Calculated properties

RbSnInCl6 [P312], (11-20) surface, 3.5 Å film by r2SCAN → average nearest-neighbor distance 2.504 angstrom, extent of the slab's atomic coordinates along the surface normal 3.089 angstrom, smallest interatomic separation 2.378 angstrom
monoclinic Zr2InS4 [P2/m], neutral zirconium vacancy defect (Vac(Zr)) (site 1 of 2), 28-atom supercell, referenced to the pure elements by PET-OMAD-S (machine-learned potential) → formation energy 4.14 eV
monoclinic Bi3AsSe3 [P21/m], (010) slab, 4.2 Å thick layer by LDA → electron affinity χ 4.28 eV
SrNiSi2 [R3m], (11-20) surface, 5.8 Å film by r2SCAN → work function Φ 3.32 eV
tetragonal Ti2PtSi2 [P4/mbm] by r²SCAN+SOC → electronic DOS in a window of about ±0.4 eV centered on the Fermi energy 0.566 states/eV per atom
AgSbO2 [P21/m] by PBEsol → harmonic average of the effective mass of holes over crystal directions 0.876 m_e, Hill shear modulus 14.07 GPa, Young's modulus (Voigt–Reuss–Hill average) 35.95 GPa, maximum zone-centre vibrational frequency of the computational cell 656.0 1/cm, VRH Poisson's ratio 0.277, longitudinal sound velocity vl (polycrystalline) 2.671 km s⁻¹
orthorhombic MgY6Ru5 [Immm] by HSE06 (remark: doubtful: it includes the strain energy of another functional's geometry) → formation enthalpy -0.40 eV atom⁻¹
TiAl [Pmma], (010) surface, 5.8 Å film by r²SCAN+D3(BJ)-ATM → surface formation energy 1.91 J m⁻²
monoclinic Ba2SrIn2As4 [C2/m] by MACE-MPA-0+D3(BJ) (machine-learned potential) → V/N 29.5 Å^3/atom
monoclinic Be2ZnSe3 [Cc] by GW (G₀W₀@PBEsol) → calculated minimum direct band gap 3.834 eV
tetragonal Fe8Zn [I4/mmm], neutral zinc-on-iron antisite (Zn(Fe)) (14-fold site), Zn-rich case, periodic cell with 27 atoms by r2SCAN → formation energy 0.12 eV
rhombohedral Sc2BiSe [R-3m], (10-10) slab, 4.6 Å thick layer by PBEsol → electronic DOS in a window of about ±0.2 eV centered on the Fermi energy 0.545 states/eV per atom
cubic ZrNbCo4 [F-43m], scandium-for-zirconium substitution (Sc(Zr)), 1 out of 4 by r2SCAN → substitution energy E_sub -0.07 eV
monoclinic Hf5TaW2C8 [P2/m] by HSE06 → V/N 11.6 Å^3/atom
1T'-TaTe2 [C2/m], Bi substituting for Te (site 3 of 3), 1 in 18 by PET-OMat-S (machine-learned potential) (remark: doubtful: it includes the strain energy of another functional's geometry) → substitution energy E_sub 1.29 eV
Nb5Si2P [Fmmm] by HSE12s → electronic DOS in a window of about ±0.4 eV centered on the Fermi energy 0.418 states/eV per atom